Calculated properties

1. Si (Fd-3m), interstitial Ar at the 90° Shockley partial, Burgers vector 1/6⟨112⟩, line along ⟨110⟩, glide plane (111), core structure: glide set, with the single-period reconstruction, one defect per 15.4 Å of line: DFT-r2SCAN distance from Ar to its nearest atom (in the bulk, charge 0) 2.55 Å, Löwdin charge of Ar (in the bulk, charge 0) 0.30 e, relaxation volume (in the bulk, charge 0) 25.0 Å³